{"formula": "triclinic Ag2PbCuF8", "sg": "P-1", "xc": "HSE06", "calculated band gap [eV]": 1.91}